DFT results

We ran rev-vdW-DF2 on the O_Co defect 3.0 Å beneath the Co/Si-terminated (100) surface of CoSi (optimized geometry has O off its nominal site) (remark: run without spin, though it may be magnetic) and found that its height of the oxygen atom over the uppermost atoms of the pristine surface is -1.96 Å, its shift of O from its lattice site is 1.21 Å, its minimum O–Si interatomic distance is 1.77 Å, its minimum O–Co interatomic distance is 1.95 Å, its O Bader charge is -1.51 e and its max. host atom displacement is 0.23 Å.